We ran RPBE//rev-vdW-DF2 on the reaction Ru(cymene)(chd)* + O* → Ru(cyclo[CH2CHCHCHCHCH])(cymene)* + OH* on Ru(0001) (chd: 1,3-cyclohexadiene, cymene: p-cymene) (remark: this method puts whole depositions too far uphill) and found that its reaction energy for separately adsorbed reactants and products is -0.54 eV. We ran optB88-vdW//r²SCAN+rVV10 on the reaction Mo(PhEt)2 → Mo(PhEt)* + PhEt (Mo(PhEt)2 = bis(ethylbenzene)molybdenum) on amorphous Ta2O5 with 4.7 OH per nm² (1.27 nm² cell) (remark: not checked against measurements; one patch of a glass that a learned potential made; the slab has a lower form) and found that its ΔE, separated reactants → separated products is -0.11 eV. When O2_ads → 2 O_ads on Ir(111) (preadsorbed acac, 3.1 nm⁻²) (1.61 nm² cell, acac: acetylacetonate) is calculated with optB88-vdW//rev-vdW-DF2 (remark: not checked against measurements; the layer rearranges into a lower form than its reference; an adsorbed state may be short-lived; the layer has a lower arrangement that the search missed; the search may have missed a lower arrangement of the layer), the reaction energy for separately adsorbed reactants and products is -2.23 eV. We ran rev-vdW-DF2 on the dissociation of adsorbed AlF into adsorbed Al and F on Rh(111) (remark: this method puts whole depositions too far uphill) and found that its reaction energy for separately adsorbed reactants and products is 2.13 eV. When the etch step Cl(g) → Cl (on its neighbour Si), with the surface's Ge-Si (the named bond) parted (the first reaction of Cl• near the Ge-Si dimer bond of (*Si)2(*SiCl)GeCl; Ge in place of the reacting Si atom) on (2×1) Si(100) with Cl on every dimer atom, one each (1.18 nm² surface cell) is calculated with rev-vdW-DF2//r²SCAN+rVV10 (remark: not checked against measurements; the path was followed in a higher electronic state; without the halogen atom's spin-orbit coupling), the product energy with respect to the separated reactants is -1.71 eV. When the reaction SiMe3(NHSiMe3) → hmds* + H* (by N-H scission, opening one of the surface's Si-O bonds; SiMe3(NHSiMe3) = hexamethyldisilazane) on amorphous SiO2 with 4.1 OH per nm² (1.45 nm² cell) is calculated with r²SCAN+rVV10 (remark: not checked against measurements; one patch of a glass that a learned potential made; the slab has a lower form), the ΔE_rxn (separated reactants → adsorbed products) is -0.59 eV. We ran RPBE//rev-vdW-DF2 on the reaction Mo(PhEt)2* → Mo(cyclo[C(CHCH3)CHCHCHCHCH])(PhEt)* + H* on Mo(110) precovered with 9.1 O per nm² (1.75 nm² cell, PhEt: ethylbenzene) (remark: this method puts whole depositions too far uphill; includes a transfer of charge that depends on the cell, and is probably overstated) and found that its reaction energy for separately adsorbed reactants and products is 0.73 eV. We ran RPBE//rev-vdW-DF2 on the reaction CH2N* → HCN* + H* on Ni/Si-terminated NiSi(111) (remark: not checked against measurements) and found that its reaction energy for separately adsorbed reactants and products is 0.08 eV.